ScHSSe (Cmc2$_1$), (010)-plane biaxial strain: +2% | PET-MAD-S 1.6+D3(BJ) (machine-learned potential) | energy relative to the unstrained cell: 5.548 meV/atom | mean in-plane stress, positive in tension: 2.017 GPa
Zr$_2$FeCo (P4/mmm) | EAM (force field) | volume: 16 Å³ per atom